{"compound": "Σ75 52.2° asymmetric (3 -4 0)/(2 -11 10) GB in fcc Cu with segregated N", "system": "putative ground state, 8.34 solutes/nm²", "method": "RPBE", "remark": "not checked against measurements; the solute changed the boundary's structure; a lower structure may exist", "segregation energy from its most stable site in bulk Cu (negative if bound) (mean per solute atom) [eV]": -0.87}